Simulation summary

## Nb3B4 (space group Immm), at a temperature of 300 K
r²SCAN results
frequency below which heat is carried (50%): 160 cm-1
frequency below which heat is carried (90%): 215 cm-1